Simulation summary

Within rev-vdW-DF2//r2SCAN+rVV10, the reaction O-H* + Zr(NMe2)4 → O-Zr(NMe2)3* + HNMe2 (Zr(NMe2)4 = tetrakis(dimethylamido)zirconium) at a full inhibitor layer of acetic acid (bound by AcOH + OH* → C2H3O2* + H2O; 3.4 per nm²) on amorphous SiO$_{2}$ surface bearing 4.1 OH groups per nm² (1.45 nm² surface unit cell) (remark: not checked against measurements; from a constrained structure, not a true saddle; one patch of a glass that a learned potential made; the slab has a lower form) is found to have a transition-state energy (relative to the separated reactants) of 0.23 eV and an activation barrier (from the adsorbed state) of 1.10 eV.